Within r²SCAN+rVV10, I substituting for Te (next to 3 Pd) in HfPdTe4 in P-3m1 (1 in 16) is found to have a density of states within about 0.4 eV of the Fermi energy of 0.436 states/eV per atom. Within HSEsol, phosphorus substituting for carbon (next to 3 Hf and 3 Nb) in Nb2TaHfC4 in R3m (1 in 16) is found to have a density of states within about 0.4 eV of the Fermi energy of 0.222 states/eV per atom. Within r2SCAN, gold substituting for iridium in IrFe3 in R-3m (1 in 8) is found to have a density of states within about 0.4 eV of the Fermi energy of 0.519 states/eV per atom, an electron spin polarization in an energy window around E_F of -34.51 %, a net magnetic moment of the simulation cell (spin only) of 75.22 Bohr magnetons and a maximum local spin moment of 3.016 Bohr magnetons. Within OFR2, TiW2Al9 in Fmmm is found to have a density of states within about 0.4 eV of the Fermi energy of 0.369 states/eV per atom. A neutral missing lanthanum atom in Al3Cu2La in P6/mmm (72-atom cell) was studied in SOGGA, where its density of states within about 0.4 eV of the Fermi energy equals 0.334 states/eV per atom. Within BEEF-vdW, CuThAsO in P4/nmm is found to have a density of states within about 0.4 eV of the Fermi energy of 0.061 states/eV per atom. Within HSE06, tin substituting for antimony in Sc4AsSbBi2 in P2/m (1 in 4) is found to have a density of states within about 0.4 eV of the Fermi energy of 0.162 states/eV per atom. Neutral interstitial silicon in PtZrSi2 in P21/m (32-atom cell) was studied in vdW-DF2, where its density of states within about 0.4 eV of the Fermi energy equals 0.337 states/eV per atom.